Calculated properties

zircon dysprosium vanadate by vdW-DF-cx => E_form -3.15 eV per atom
orthorhombic germanium selenide by DFT-r2SCAN => E_form -0.20 eV per atom [experiment: formation enthalpy -50.3 kJ/mol (298.15 K, fluorine combustion calorimetry)]